Simulation summary

formula & space group & method & result \\
\hline
Ga3In2 & R-3m & r2SCAN & In 5s projected DOS at the Fermi level (states/eV per In atom) 0.13; In 5p projected DOS at the Fermi level (states/eV per In atom) 0.27; Ga 4s projected DOS at the Fermi level (states/eV per Ga atom) 0.11; Ga 4p projected DOS at the Fermi level (states/eV per Ga atom) 0.27 \\
LaPdSnGe & Cmcm & r2SCAN & La 5d projected DOS at the Fermi level (states/eV per La atom) 0.47; La 4f projected DOS at the Fermi level (states/eV per La atom) 0.095; Pd 4d projected DOS at the Fermi level (states/eV per Pd atom) 0.22; Sn 5s projected DOS at the Fermi level (states/eV per Sn atom) 0.030; Sn 5p projected DOS at the Fermi level (states/eV per Sn atom) 0.27; Ge 4s projected DOS at the Fermi level (states/eV per Ge atom) 0.052 \\
CuNiBaGe & R3m & r2SCAN & Ba 5d projected DOS at the Fermi level (states/eV per Ba atom) 0.47; Ni 3d projected DOS at the Fermi level (states/eV per Ni atom) 0.49; Cu 3d projected DOS at the Fermi level (states/eV per Cu atom) 0.11; Ge 4s projected DOS at the Fermi level (states/eV per Ge atom) 0.025; Ge 4p projected DOS at the Fermi level (states/eV per Ge atom) 0.34 \\
AlTi3B4 & Pmmm & r2SCAN & Ti 3d projected DOS at the Fermi level (states/eV per Ti atom) 0.71; Al 3p projected DOS at the Fermi level (states/eV per Al atom) 0.087; B 2p projected DOS at the Fermi level (states/eV per B atom) 0.077 \\
SnY2LaC & P4/mmm & r2SCAN & La 5d projected DOS at the Fermi level (states/eV per La atom) 0.66; La 4f projected DOS at the Fermi level (states/eV per La atom) 0.064; Y 4d projected DOS at the Fermi level (states/eV per Y atom) 0.67; Sn 5s projected DOS at the Fermi level (states/eV per Sn atom) 0.012; Sn 5p projected DOS at the Fermi level (states/eV per Sn atom) 0.062; C 2p projected DOS at the Fermi level (states/eV per C atom) 0.075 \\
CuSbF6 & P-31c & r2SCAN & Cu 3d projected DOS at the Fermi level (states/eV per Cu atom) 0.89; Sb 5s projected DOS at the Fermi level (states/eV per Sb atom) 0.006; Sb 5p projected DOS at the Fermi level (states/eV per Sb atom) 0.004; F 2p projected DOS at the Fermi level (states/eV per F atom) 0.011 \\
ZnZr5Si3 & P6_3/mcm & r2SCAN & Zr 4d projected DOS at the Fermi level (states/eV per Zr atom) 1.11; Zn 3d projected DOS at the Fermi level (states/eV per Zn atom) 0.013; Si 3p projected DOS at the Fermi level (states/eV per Si atom) 0.17 \\
AlGaAuCa & Cmc2_1 & r2SCAN & Ca 3d projected DOS at the Fermi level (states/eV per Ca atom) 0.29; Au 5d projected DOS at the Fermi level (states/eV per Au atom) 0.052; Ga 4s projected DOS at the Fermi level (states/eV per Ga atom) 0.027; Ga 4p projected DOS at the Fermi level (states/eV per Ga atom) 0.27; Al 3p projected DOS at the Fermi level (states/eV per Al atom) 0.27 \\
CuPdSr2As4 & Amm2 & r2SCAN & Sr 4d projected DOS at the Fermi level (states/eV per Sr atom) 0.18; Pd 4d projected DOS at the Fermi level (states/eV per Pd atom) 0.36; Cu 3d projected DOS at the Fermi level (states/eV per Cu atom) 0.22; As 4s projected DOS at the Fermi level (states/eV per As atom) 0.039; As 4p projected DOS at the Fermi level (states/eV per As atom) 0.51 \\
SnAl2AgBa & I4mm & r2SCAN & Ba 5d projected DOS at the Fermi level (states/eV per Ba atom) 0.37; Ag 4d projected DOS at the Fermi level (states/eV per Ag atom) 0.052; Al 3p projected DOS at the Fermi level (states/eV per Al atom) 0.28; Sn 5s projected DOS at the Fermi level (states/eV per Sn atom) 0.010; Sn 5p projected DOS at the Fermi level (states/eV per Sn atom) 0.22 \\
HfP2 & P4/nmm & r2SCAN & Hf 5d projected DOS at the Fermi level (states/eV per Hf atom) 0.27; P 3p projected DOS at the Fermi level (states/eV per P atom) 0.29 \\
MnNiCuGa & F-43m & r2SCAN & Mn 3d projected DOS at the Fermi level (states/eV per Mn atom) 0.41; Ni 3d projected DOS at the Fermi level (states/eV per Ni atom) 0.46; Cu 3d projected DOS at the Fermi level (states/eV per Cu atom) 0.093; Ga 4s projected DOS at the Fermi level (states/eV per Ga atom) 0.045; Ga 4p projected DOS at the Fermi level (states/eV per Ga atom) 0.30 \\
Sr2Ir3In5 & Cmc21 & r2SCAN & Sr 4d projected DOS at the Fermi level (states/eV per Sr atom) 0.33; Ir 5d projected DOS at the Fermi level (states/eV per Ir atom) 0.53; In 5s projected DOS at the Fermi level (states/eV per In atom) 0.055; In 5p projected DOS at the Fermi level (states/eV per In atom) 0.37 \\
AgMn5I12 & C2/m & r2SCAN+U+rVV10 & Ag 4d projected DOS at the Fermi level (states/eV per Ag atom) 0.74; Mn 3d projected DOS at the Fermi level (states/eV per Mn atom) 0.037; I 5p projected DOS at the Fermi level (states/eV per I atom) 0.38 \\
δ-TaN & Fm-3m & r2SCAN & Ta 5d projected DOS at the Fermi level (states/eV per Ta atom) 0.58; N 2p projected DOS at the Fermi level (states/eV per N atom) 0.11 \\
GaRh6Fe & C2/m & r2SCAN & Fe 3d projected DOS at the Fermi level (states/eV per Fe atom) 0.69; Rh 4d projected DOS at the Fermi level (states/eV per Rh atom) 0.76; Ga 4s projected DOS at the Fermi level (states/eV per Ga atom) 0.032; Ga 4p projected DOS at the Fermi level (states/eV per Ga atom) 0.15 \\